Calculated properties

Task: estimate the r²SCAN+rVV10 with HSE06 band edges result for the Zn3Mo2O9(10-2) [P2_1/m]/BaGeF6(10-10) [R-3m] interface.
Answer: valence offset (film less substrate) 3.15 eV and conduction offset (film less substrate) -1.00 eV

Task: estimate the r²SCAN+rVV10 with HSE06 band edges result for F-43m AlP(100) on Fd-3m La2Sn2O7(100).
Answer: valence offset (film less substrate) 2.71 eV and conduction offset (film less substrate) 0.536 eV